Computed values

Task: estimate the LAK on r2SCAN geometries result for an In atom (neighbours O at 2.01, 2.03, 2.05 and 2.12 Å; nearest metal In at 3.07 Å; 2.57 Å from the defect) at an O vacancy with one H 3.9 Å away (charge 0; as H on metal; the missing O was bonded to 1 In, 2 Ga and 1 Zn; the metals nearest to the vacant site are In at 2.0 Å, Zn at 2.3 Å, Zn at 2.4 Å, In at 2.6 Å and Zn at 3.5 Å) in low-density amorphous InGaZnO$_{4}$ (5.24 g/cm³) (remark: not checked against measurements; a learned potential made the glass; it may ionize in a larger cell; the isotropic part lacks core polarization; this form is never the stable one in HSE06).
Answer: isotropic part of the ¹¹⁵In hyperfine tensor 347 MHz, ¹¹⁵In hyperfine coupling tensor principal component (smallest in magnitude) 342 MHz, ¹¹⁵In hyperfine coupling tensor principal component (intermediate in magnitude) 342 MHz and ¹¹⁵In hyperfine coupling tensor principal component (largest in magnitude) 357 MHz